Calculated properties

ordered In<sub>0.25</sub>Al<sub>0.75</sub>As (P-43m, cubic), Y on the Al site (YAl), ordered compound, μ<sub>i</sub> set to the pure elements
functional: r2SCAN with HSE06 band edges
remark: not checked against measurements
formation energy with Fermi level in mid gap: -0.51 eV
most stable charge with Fermi level in mid gap: 0.00 e

ordered AlSb<sub>0.125</sub>As<sub>0.875</sub> (F-43m, cubic), C on the Sb site (CSb), ordered compound, μ<sub>i</sub> set to the pure elements
functional: r2SCAN with HSE06 band edges
remark: not checked against measurements
formation energy with Fermi level in mid gap: 0.76 eV
most stable charge with Fermi level in mid gap: -1 e

1T-HfS<sub>2</sub> (P-3m1, trigonal), Pt interstitial (Pt<sub>i</sub>), chemical potentials referenced to the elemental phases
functional: hybrid DFT (HSE06)
remark: a lower state may be missing; a hybrid suits this metal reservoir poorly; not checked against measurements
formation energy with Fermi level in mid gap: 0.60 eV
most stable charge with Fermi level in mid gap: 0.00 e
formation energy with Fermi level at valence band top (charge +2): -0.81 eV
formation energy with Fermi level at valence band top (charge 0): 0.60 eV

cubic Sc<sub>2</sub>O<sub>3</sub> (Ia-3, cubic), Pt on the Sc site (PtSc), 24d Wyckoff site, 6-fold oxygen coordination, average distance 2.12 Å, chemical potentials equal to those of the pure elements
functional: rev-vdW-DF2 with HSE06 band edges
remark: not checked against measurements
formation energy with Fermi level in mid gap: 9.35 eV
most stable charge with Fermi level in mid gap: -1 e

YAG (Y<sub>3</sub>Al<sub>5</sub>O<sub>12</sub>), Li interstitial (Li<sub>i</sub>), chemical potentials referenced to the elemental phases
functional: r2SCAN with HSE06 band edges
remark: a lower state may be missing; not checked against measurements
formation energy with Fermi level in mid gap: -0.03 eV
most stable charge with Fermi level in mid gap: 1 e

Aurivillius-phase SrBi2Ta2O9 (Cmc21), Ce on Ta's site, with the pure elements as reservoirs
functional: rev-vdW-DF2 with HSE06 band edges
remark: not checked against measurements
formation energy with Fermi level in mid gap: 1.40 eV
most stable charge with Fermi level in mid gap: -1 e

ferroelectric LiTaO<sub>3</sub> (R3c, rhombohedral), Be on the Li site (BeLi), chemical potentials referenced to the elemental phases
functional: r2SCAN with HSE06 band edges
remark: not checked against measurements
formation energy with Fermi level in mid gap: -0.44 eV
most stable charge with Fermi level in mid gap: 1 e

ZnTe (F-43m, cubic), vanadium on the Zn site, chemical potentials referenced to the elemental phases
functional: hybrid DFT (HSE06)
remark: a hybrid suits this metal reservoir poorly; not checked against measurements
formation energy with Fermi level in mid gap: 0.23 eV
most stable charge with Fermi level in mid gap: 0.00 e
formation energy with Fermi level at valence band top (charge +1): -0.33 eV
formation energy with Fermi level at valence band top (charge 0): 0.23 eV
formation energy with Fermi level at valence band top (charge -1): 2.45 eV

MgZn7Se8 (F-43m), K on Mg's site, an ordered alloy, with the pure elements as reservoirs
functional: r2SCAN with HSE06 band edges
remark: not converged with the cell's size; not checked against measurements
formation energy with Fermi level in mid gap: 2.77 eV
most stable charge with Fermi level in mid gap: -1 e

wurtzite CdSe (P63mc), Pd on Cd's site, with the pure elements as reservoirs
functional: hybrid DFT (HSE06)
remark: a hybrid suits this metal reservoir poorly; not checked against measurements
formation energy with Fermi level in mid gap: 2.08 eV
most stable charge with Fermi level in mid gap: 0.00 e
formation energy with Fermi level at valence band top (charge +1): 1.80 eV
formation energy with Fermi level at valence band top (charge 0): 2.08 eV
formation energy with Fermi level at valence band top (charge -1): 3.26 eV

ordered Ga<sub>0.75</sub>Al<sub>0.25</sub>P (P-43m, cubic), Sb on the P site (SbP), ordered compound, μ<sub>i</sub> set to the pure elements
functional: hybrid DFT (HSE06)
remark: not checked against measurements
formation energy with Fermi level in mid gap: 1.20 eV
most stable charge with Fermi level in mid gap: 0.00 e
formation energy with Fermi level at valence band top (charge 0): 1.20 eV

Bi<sub>3</sub>SbTe<sub>6</sub> (R-3m, rhombohedral), Br on the Te site (BrTe), atomically ordered alloy, substitution at the 3a Wyckoff site, 6 neighbouring Bi atoms, average site–Bi distance 3.26 Å, atoms exchanged with the pure elements
functional: hybrid DFT (HSE06)
remark: not checked against measurements
formation energy with Fermi level in mid gap: -0.59 eV
most stable charge with Fermi level in mid gap: 1 e
formation energy with Fermi level at valence band top (charge +1): -0.95 eV

BN (F-43m), Bi on B's site, with the pure elements as reservoirs
functional: r2SCAN with HSE06 band edges
remark: not converged with the cell's size; not checked against measurements
formation energy with Fermi level in mid gap: 17.26 eV
most stable charge with Fermi level in mid gap: 1 e

ordered In<sub>0.25</sub>Al<sub>0.75</sub>P (P-43m, cubic), K interstitial (K<sub>i</sub>), ordered compound, μ<sub>i</sub> set to the pure elements
functional: hybrid DFT (HSE06)
remark: a lower state may be missing; not checked against measurements
formation energy with Fermi level in mid gap: 3.16 eV
most stable charge with Fermi level in mid gap: 1 e
formation energy with Fermi level at valence band top (charge +1): 1.96 eV

ordered Ga<sub>0.5</sub>Al<sub>0.5</sub>Sb (P-4m2, tetragonal), Na on the Al site (NaAl), ordered compound, μ<sub>i</sub> set to the pure elements
functional: hybrid DFT (HSE06)
remark: not checked against measurements
formation energy with Fermi level in mid gap: 1.96 eV
most stable charge with Fermi level in mid gap: -2 e
formation energy with Fermi level at valence band top (charge 0): 2.37 eV
formation energy with Fermi level at valence band top (charge -1): 2.52 eV
formation energy with Fermi level at valence band top (charge -2): 3.05 eV

tetragonal MgF<sub>2</sub>, Au on the Mg site (AuMg), chemical potentials referenced to the elemental phases
functional: r2SCAN with HSE06 band edges
remark: not checked against measurements
formation energy with Fermi level in mid gap: 9.75 eV
most stable charge with Fermi level in mid gap: 0.00 e

BiSbTe<sub>3</sub> (P2/m, monoclinic), Ni on the Bi site (NiBi), ordered compound, μ<sub>i</sub> set to the pure elements
functional: rev-vdW-DF2 with HSE06 band edges
remark: an unsure finite-size correction; not checked against measurements
formation energy with Fermi level in mid gap: 1.10 eV
most stable charge with Fermi level in mid gap: -1 e

MgAl2O4 spinel (Fd-3m), Gd on Al's site, with the pure elements as reservoirs
functional: rev-vdW-DF2 with HSE06 band edges
remark: not converged with the cell's size; the guest's 4f shell is frozen; not checked against measurements
formation energy with Fermi level in mid gap: 1.88 eV
most stable charge with Fermi level in mid gap: 0.00 e

ordered Mg<sub>0.5</sub>Zn<sub>0.5</sub>Se (P-4m2, tetragonal), Re on the Mg site (ReMg), ordered compound, μ<sub>i</sub> set to the pure elements
functional: rev-vdW-DF2 with HSE06 band edges
remark: not checked against measurements
formation energy with Fermi level in mid gap: 5.58 eV
most stable charge with Fermi level in mid gap: 1 e

ordered Mg<sub>0.75</sub>Cd<sub>0.25</sub>Te (P-43m, cubic), P on the Te site (PTe), ordered compound, μ<sub>i</sub> set to the pure elements
functional: rev-vdW-DF2 with HSE06 band edges
remark: not checked against measurements
formation energy with Fermi level in mid gap: 1.17 eV
most stable charge with Fermi level in mid gap: -1 e

Al<sub>7</sub>BN<sub>8</sub> (Cm, monoclinic), Pb on the Al site (PbAl), ordered alloy, Wyckoff position 4b coordinated by 4 N atoms at 1.90 Å on average, using elemental reservoirs
functional: hybrid DFT (HSE06)
remark: not checked against measurements
formation energy with Fermi level in mid gap: 6.37 eV
most stable charge with Fermi level in mid gap: 1 e
formation energy with Fermi level at valence band top (charge +1): 3.85 eV
formation energy with Fermi level at valence band top (charge 0): 7.04 eV
formation energy with Fermi level at valence band top (charge -1): 10.47 eV
formation energy with Fermi level at valence band top (charge -3): 20.39 eV

tetragonal BaTiO3 (P4mm), Ag on Ti's site, with the pure elements as reservoirs
functional: r2SCAN with HSE06 band edges
remark: the perfect host is probably unstable at 0 K; not checked against measurements
formation energy with Fermi level in mid gap: 10.28 eV
most stable charge with Fermi level in mid gap: -2 e

ordered Ga<sub>0.125</sub>Al<sub>0.875</sub>N (Cm, monoclinic), Mn on the Ga site (MnGa), ordered compound, μ<sub>i</sub> set to the pure elements
functional: hybrid DFT (HSE06)
remark: a hybrid suits this metal reservoir poorly; not checked against measurements
formation energy with Fermi level in mid gap: 0.71 eV
most stable charge with Fermi level in mid gap: -1 e
formation energy with Fermi level at valence band top (charge +2): -0.82 eV
formation energy with Fermi level at valence band top (charge +1): -0.14 eV
formation energy with Fermi level at valence band top (charge 0): 1.09 eV
formation energy with Fermi level at valence band top (charge -1): 3.33 eV

ordered In<sub>0.5</sub>Al<sub>0.5</sub>P (P-4m2, tetragonal), Ar interstitial (Ar<sub>i</sub>), chemical potentials referenced to the elemental phases
functional: rev-vdW-DF2 with HSE06 band edges
remark: a lower state may be missing; not checked against measurements
formation energy with Fermi level in mid gap: 4.32 eV
most stable charge with Fermi level in mid gap: 0.00 e

2H-MoSe<sub>2</sub> (P6<sub>3</sub>/mmc, hexagonal), Pd interstitial (Pd<sub>i</sub>), chemical potentials referenced to the elemental phases
functional: rev-vdW-DF2 with HSE06 band edges
remark: a lower state may be missing; not checked against measurements
formation energy with Fermi level in mid gap: 1.40 eV
most stable charge with Fermi level in mid gap: 0.00 e

alpha-quartz GeO<sub>2</sub> (P3<sub>1</sub>21, trigonal), vanadium on the Ge site, chemical potentials referenced to the elemental phases
functional: rev-vdW-DF2 with HSE06 band edges
remark: not checked against measurements
formation energy with Fermi level in mid gap: -3.01 eV
most stable charge with Fermi level in mid gap: 1 e

Si<sub>2</sub>CN<sub>4</sub> (Aea2, orthorhombic), Fe on the Si site (FeSi), chemical potentials referenced to the elemental phases
functional: r2SCAN with HSE06 band edges
remark: not checked against measurements
formation energy with Fermi level in mid gap: 3.49 eV
most stable charge with Fermi level in mid gap: -1 e

CaF2 (Fm-3m), C on F's site, with the pure elements as reservoirs
functional: hybrid DFT (HSE06)
remark: not checked against measurements
formation energy with Fermi level in mid gap: 11.12 eV
most stable charge with Fermi level in mid gap: 1 e
formation energy with Fermi level at valence band top (charge +3): -1.36 eV
formation energy with Fermi level at valence band top (charge +2): 2.30 eV
formation energy with Fermi level at valence band top (charge +1): 6.40 eV
formation energy with Fermi level at valence band top (charge -1): 18.17 eV

ordered Mg<sub>0.5</sub>Zn<sub>0.5</sub>O (Pmc2<sub>1</sub>, orthorhombic), Rh on the Zn site (RhZn), ordered compound, μ<sub>i</sub> set to the pure elements
functional: r2SCAN with HSE06 band edges
remark: not checked against measurements
formation energy with Fermi level in mid gap: 3.69 eV
most stable charge with Fermi level in mid gap: 1 e

ordered Mg<sub>0.25</sub>Zn<sub>0.75</sub>Se (P-43m, cubic), As on the Se site (AsSe), ordered compound, μ<sub>i</sub> set to the pure elements
functional: hybrid DFT (HSE06)
remark: not checked against measurements
formation energy with Fermi level in mid gap: 2.21 eV
most stable charge with Fermi level in mid gap: -1 e
formation energy with Fermi level at valence band top (charge +2): 2.11 eV
formation energy with Fermi level at valence band top (charge +1): 2.17 eV
formation energy with Fermi level at valence band top (charge 0): 2.58 eV
formation energy with Fermi level at valence band top (charge -1): 3.53 eV

rhombohedral Bi<sub>2</sub>Se<sub>3</sub>, Be on the Bi site (BeBi), chemical potentials referenced to the elemental phases
functional: hybrid DFT (HSE06)
remark: not checked against measurements
formation energy with Fermi level in mid gap: 0.08 eV
most stable charge with Fermi level in mid gap: -1 e
formation energy with Fermi level at valence band top (charge +1): 0.22 eV
formation energy with Fermi level at valence band top (charge -1): 0.50 eV

ordered Ga<sub>0.25</sub>Al<sub>0.75</sub>P (P-43m, cubic), As on the Ga site (AsGa), ordered compound, μ<sub>i</sub> set to the pure elements
functional: r2SCAN with HSE06 band edges
remark: not checked against measurements
formation energy with Fermi level in mid gap: 2.53 eV
most stable charge with Fermi level in mid gap: 1 e